r2SCAN+rVV10 predicts that LiTlSnSe2 (space group C2/m, #12) has an E_form of -0.72 eV per atom.
r2SCAN+rVV10 gives In2GaF5 (space group I4mm, #107) an E_form of -2.30 eV per atom.
r2SCAN+rVV10 gives RbYHgCl6 (space group P-31c, #163) an E_form of -1.99 eV per atom.
r2SCAN+rVV10 predicts that Cs2Pb2Cl5F (space group Amm2, #38) has an E_form of -1.98 eV per atom.
DFT-r2SCAN gives Mg2ScPaS6 (space group R3, #146) an E_form of -1.79 eV per atom.
DFT-r2SCAN gives WNiRhPt (space group I-4m2, #119) an E_form of -0.25 eV per atom.
DFT-r2SCAN gives La3Co3Sb (space group P2_1/m, #11) an E_form of -0.37 eV per atom.
r2SCAN+rVV10 predicts that Cs2KPaSe4 (space group P2/m, #10) has an E_form of -1.58 eV per atom.
r2SCAN+rVV10 predicts that C13H11BrO2 (space group P2_1, #4) has an E_form of -0.13 eV per atom.
DFT-r2SCAN gives ScTaSbO6 (space group P42nm) an E_form of -2.69 eV per atom.
DFT-r2SCAN predicts that Zr4FeAu (space group P4/mcc, #124) has an E_form of -0.21 eV per atom.
r2SCAN+rVV10 gives Cr2Se2ICl (space group Pmm2, #25) an E_form of -0.94 eV per atom.
DFT-r2SCAN predicts that MnFe2Ni (space group I4/mmm, #139) has an E_form of 0.00 eV per atom.
r2SCAN+rVV10 gives Rb2BaThSe4 (space group P2/m) an E_form of -1.95 eV per atom.
r2SCAN+U predicts that Li4FePtO6 (space group C2, #5) has an E_form of -1.71 eV per atom.
DFT-r2SCAN gives Rb3Ag2CeF9 (space group P-3m1, #164) an E_form of -2.80 eV per atom.
DFT-r2SCAN gives LaAu2Al5 (space group Immm, #71) an E_form of -0.56 eV per atom.
r2SCAN+rVV10 predicts that LiAlP2Se6 (space group C2, #5) has an E_form of -0.60 eV per atom.
DFT-r2SCAN predicts that LaScZn4 (space group P6/mmm) has an E_form of -0.42 eV per atom.
DFT-r2SCAN gives Cr2Co21B6 (space group Fm-3m, #225) an E_form of -0.08 eV per atom.
DFT-r2SCAN gives Nb2VS4 (space group C2/m) an E_form of -1.33 eV per atom.
r2SCAN+rVV10 gives NaPb2YBr8 (space group P2/m) an E_form of -1.50 eV per atom.
DFT-r2SCAN predicts that Ba5Si2N6 (space group P2_12_12_1, #19) has an E_form of -1.09 eV per atom.
DFT-r2SCAN gives Sr2Mg12Au7 (space group P-6) an E_form of -0.57 eV per atom.
DFT-r2SCAN predicts that VW2Cr3 (space group P4/mmm, #123) has an E_form of 0.08 eV per atom.
DFT-r2SCAN predicts that ScIr5 (space group Cmmm, #65) has an E_form of -0.42 eV per atom.
DFT-r2SCAN predicts that VMo2Al (space group P42/mmc) has an E_form of -0.25 eV per atom.
DFT-r2SCAN gives Y5Mg4Zn (space group P4/mmm) an E_form of -0.16 eV per atom.
DFT-r2SCAN gives VCr2PtN (space group P4/mmm, #123) an E_form of -0.65 eV per atom.
DFT-r2SCAN gives YIr4Zn8 (space group I4/mmm, #139) an E_form of -0.39 eV per atom.
r2SCAN+rVV10 gives Tl3O(OH) (space group C2/m) an E_form of -0.72 eV per atom.
r2SCAN+rVV10 gives C12H11N5O2S (space group P-1, #2) an E_form of -0.05 eV per atom.